Computed values

With r²SCAN, we obtain for C14 NdRe2 a small-sphere absorption in water over the 400–700 nm range of 12 μm²/μm³ and a small-sphere absorption in water over the 700–1350 nm range of 3.2 μm²/μm³.
Calculations on TiV4Fe5 (P4/mmm, No. 123) with r²SCAN yield a magnetic moment on the titanium atom of -0.80 Bohr magnetons.
With r2SCAN+rVV10, we obtain for TlCa2AcSe4 (P2/m, No. 10) a formation energy relative to the convex hull of 73 meV atom⁻¹, a crystal binding energy relative to isolated atoms of 4.61 eV/atom, a density of 5.87 g/cm³ and a formation energy E_f calculated with spin–orbit coupling (SOC) of -1.912 eV/atom.
Calculations on KAg2SbBr8 (P-1, No. 2) with r2SCAN+rVV10 yield an average partial charge on potassium by Bader partitioning of 0.87 e, an average partial charge on silver by Bader partitioning of 0.58 e, an average partial charge on antimony by Bader partitioning of 1.55 e and an average partial charge on bromine by Bader partitioning of -0.45 e.
With r²SCAN, we obtain for Ga4Al2Bi (C2/m, No. 12) a DOS at the Fermi level (SOC included) of 0.39 per eV per atom.
Calculations on Tb3ReO7 (Amm2) with r²SCAN yield a second-order elastic constant C44 of 83.2 GPa, a second-order elastic constant C55 of 61.3 GPa and a second-order elastic constant C66 of 92.9 GPa.
With r2SCAN with spin–orbit coupling, we obtain for LiReF6 (R-3, No. 148) (remark: may be wrong, to judge by measurements) a spin part of the magnetisation of 0.23 T.
With r2SCAN+U+rVV10, we obtain for CsBiVI6 (P312) a centroid of the occupied V 3d PDOS (E_VBM = 0) of -0.78 eV, an I 5p PDOS per atom integrated over occupied states of 5.4 and a centroid of the occupied I 5p PDOS (E_VBM = 0) of -2.01 eV.
With r2SCAN+U, we obtain for Cs2KNiF6 (I4/mmm, No. 139) a ⟨V_Bader⟩(Cs) of 32.8 Å^3, a ⟨V_Bader⟩(K) of 17.9 Å^3, a ⟨V_Bader⟩(Ni) of 7.0 Å^3 and a ⟨V_Bader⟩(F) of 14.5 Å^3.
With r2SCAN+rVV10, we obtain for Sr4S3 (R-3m, No. 166) a closest Sr–S contact distance of 3.00 Å.
With r²SCAN, we obtain for La3CoCu (P-1, No. 2) a bulk modulus B of 38 GPa.
With r²SCAN, we obtain for lead titanate (Cc, No. 9) an O 2p PDOS per atom integrated over occupied states of 4.9 and a centroid of the occupied O 2p PDOS (E_VBM = 0) of -2.30 eV.